Task: estimate the r2SCAN result for triclinic B1 La1 O3 in P-1.
Answer: electron mass (at 7° from [10−1]) 11 m_e, electron mass (at 21° from [111]) 15 m_e and electron mass (at 10° from b) 19 m_e

Task: estimate the r2SCAN+U result for monoclinic F1 O5 V3 in P2/m.
Answer: electron mass (at 18° from the normal to the ab plane) 1.9 m_e, electron mass (along b) 3.3 m_e and electron mass (at 18° from a) 37 m_e